AlN (P63mc), (10-14) surface, wurtzite structure, 18.1 Å slab, relaxed in the 1×1 cell, cut between atomic planes 0.38 Å apart, with Al outermost on both sides, on one of the slab's two faces, for the outermost N atom / r2SCAN meta-GGA (remark: the clean faces are a reconstruction, which may need heat to form; may depend on the slab's thickness) / d_min(N–Al), lower of 2 distinct values: 1.744 angstrom / shortest N-Al interatomic distance, higher of 2 distinct values: 1.789 angstrom / on-site magnetic moment m: 0.00 μB
gaseous Mg(NEtMe)2, name: bis(ethylmethylamido)magnesium / ωB97M-V without VV10//ωB97X-D3(BJ) / dipole moment: 0.01 D
IrO2 (110) surface, no adsorbates, etch step *OH + *OH → *O + H2O(g) (H2O forming from OH and a neighbouring OH; once the site has reacted with 2 HCl), 1.20 nm² cell / r2SCAN+rVV10 (remark: not checked against measurements; its electronic state is in doubt; the initial surface may have a lower form) / energy barrier of the back reaction from the adsorbed products: 1.31 eV
zinc-blende ZnSe (F-43m, cubic), Li substitutional on Zn next to an Al substitutional on Zn, charge 0, Cs symmetry, local vibrational mode: the highest of 6, mainly a stretch of Se-Li / HSE06 at r2SCAN's lattice / harmonic vibrational frequency (64-site supercell, single k-point): 426 1/cm
amorphous Al2O3 between Mo(110) electrodes with 6.2 more O per nm², O atom (bonded to 3 Al at 1.76 to 1.83 Å; 2.5 Å from the defect's centre; 3.3 Å into the amorphous Al2O3 from the electrode's outer plane) at an O vacancy (3.7 Å into the amorphous Al2O3 from the electrode's outer plane) in a stack / LAK ΔSCF on r2SCAN geometries (remark: atoms' shifts narrowly missed their lab check; one small model of the interface; the stack has a lower, rebuilt form; the oxide's binding energies are probably too high) / Fermi-level-referenced O 1s binding energy (calibrated with one measured line): 532.13 eV
dissociation of adsorbed Ni(PF3)4 into adsorbed Ni(PF3)3 and PF3 on the Ni/Si-terminated NiSi(111) surface bearing 5.2 Cl atoms per nm², 1.54 nm² cell / harmonic transition-state theory on RPBE//rev-vdW-DF2 (remark: the barrier may be too high, as the path starts above the reactants' lowest state; the layer rearranges into a higher form than its reference, and a lower one may exist; the search may have missed a lower arrangement of the layer; may be too fast, as any rise to the separated fragments isn't counted; the reactant is unbound in this method, so this means little) / log10 k_f(200 °C) in s⁻¹: -2.8 / log10 k_f(300 °C) in s⁻¹: 0.2 / log10 k_f(400 °C) in s⁻¹: 2.3
cubic Mg3CdTe4 (P-43m, cubic), Au substitutional on Mg, an ordered alloy, with the pure elements as reservoirs / r2SCAN+rVV10 with HSE06 band edges (remark: not checked against measurements) / defect formation energy at mid-gap: 2.76 eV / defect charge state q (E_F at midgap): -1 e
cubic PtAl2 (Fm-3m, cubic), K substitutional on Pt, rich limits set by the pure elements or spontaneous vacancies, ignoring other compounds / r2SCAN meta-GGA (remark: not checked against measurements) / dissolution energy of K from bulk K (Pt-rich): 5.53 eV / dissolution energy of K from bulk K (Al-rich): 2.63 eV
OH-terminated amorphous SiO2 (4.1 OH nm⁻²), band of the O-H stretch of weakly hydrogen-bonded OH bonded to Si (one mode per cell) at the reacting site before the step O-H* + O-HfI3* → (O)2HfI2* + HI (earlier: HfI4 binds at O-H and loses I as HI), 1.5 nm² cell / rev-vdW-DF2 (remark: not checked against measurements; one small patch, and a learned potential made the glass) / surface-normal component of the infrared intensity per cell: 140 km/mol
amorphous oxide with a metal composition of In:Ga:Zn = 2:1:3, O atom (bonded to 4 Zn; 3.07 Å from the defect) at an O vacancy holding two H (charge +2; as one H on metal and a hydroxyl; the missing O was bonded to 2 In and 2 Zn; nearest metals In at 2.1 Å, In at 2.2 Å, Zn at 2.6 Å, Zn at 3.1 Å and Zn at 3.2 Å) / LAK on r2SCAN geometries (remark: such values missed their lab check; a learned potential made the glass) / nuclear quadrupole coupling constant C_Q of ¹⁷O: 2.19 MHz
gas-phase reaction TiBr(OMe)3 → Ti(OMe)3 + Br / a collision-limit estimate on ωB97M(2)//PBE0-D3(BJ) (remark: not checked against measurements) / log10 of the upper limit to the high-pressure-limit rate constant (s⁻¹) at 200 °C: -21.9 / log10 of the upper limit to the high-pressure-limit rate constant (s⁻¹) at 300 °C: -15.0 / log10 of the upper limit to the high-pressure-limit rate constant (s⁻¹) at 400 °C: -10.2
amorphous oxide with a metal composition of In:Ga:Zn = 3:2:1, Ga atom (bonded to 5 O; 2.38 Å from the defect) at interstitial H (charge -1; as a hydroxyl; nearest metals Ga at 2.4 Å, Ga at 2.5 Å, In at 2.6 Å, In at 2.9 Å and Ga at 3.3 Å) / r2SCAN meta-GGA (remark: such values missed their lab check; a learned potential made the glass; metals trap two of the electrons, and in HSE06 such forms are almost never as stable as charge +1; the sign means little, as η is near 1) / ⁷¹Ga C_Q: -22.3 MHz / η (EFG): 0.90
clean (100) facet of ZrN, ordered monolayer of the carboxylic acid C5H10O2 (R-COOH → RCOO* + ½ H2, R = butyl), 4.77 molecules per nm², 1 per cell / optB88-vdW on rev-vdW-DF2 geometries (remark: not checked against measurements) / SAM formation energy per molecule vs the unfunctionalized surface and gas-phase precursor (negative if exothermic): -3.52 eV
reaction Ru(chd)(CO)3* → Ru(chd)(CO)2* + CO* on Ru(10-15), chd: 1,3-cyclohexadiene / r2SCAN+rVV10//rev-vdW-DF2 (remark: this method puts whole depositions too far uphill) / ΔE of reaction with adsorbates at infinite separation: -1.51 eV
gas-phase dissociative ionization e⁻ + BMe3(NHMe2) → BMe3 + HNMe2⁺ + 2 e⁻ / B2GP-PLYP-D3(BJ)//ωB97X-D3(BJ) (remark: not checked against measurements) / thermochemical threshold E_th(0 K): 8.90 eV
missing As atom near the interface of Al2O3 on In0.5Ga0.5As(001) terminated by cations, 4.9 Å into the In0.5Ga0.5As from interface 1, the upper cation-terminated (001) face of In0.5Ga0.5As against Al2O3, at a site bonded to 2 Ga + 2 In / TASK (remark: one site in one model; shallow levels aren't counted; includes a wider rearrangement of the stack) / stable charge state at the VBM of In0.5Ga0.5As: 1 e / thermodynamically stable charge state at E_F = E_CBM in In0.5Ga0.5As: -1 e